PBEsol+U gives rhombohedral copper silver aluminum oxide (CuAg₃Al₄O₈) [R3̄m] (remark: doubtful: it includes the strain energy of another functional's geometry) a mixing energy relative to CuAlO₂ and AgAlO₂ in the R3̄m structure of 11.41 meV atom⁻¹. mTASK predicts that the point defect V_Cd⁰ (next to 4 S) in trigonal MgCd₂S₂Te [P3m1] (calculated in a cell of 24 atoms) has a computed largest eigenvalue gap in the neighborhood of the Fermi level of 3.051 eV and a computed HOMO-LUMO energy gap ΔE_HL of 0.000 eV.